First-principles data

According to r2SCAN+U and HSE06, SrCo2(PO4)2 (P-1) has a centre of the most intense infrared absorption band of 1068 cm⁻¹, an intensity of the strongest IR band of 1239 km/mol, a total integrated IR intensity of 8048 km/mol and a max. polar LO freq. of 1186 cm⁻¹.
At the r2SCAN and HSE06 level, BaGd2O4 (Fd-3m) shows a centre of the most intense infrared absorption band of 238 cm⁻¹, an intensity of the strongest IR band of 2892 km/mol, a total integrated IR intensity of 5529 km/mol and a max. polar LO freq. of 531 cm⁻¹.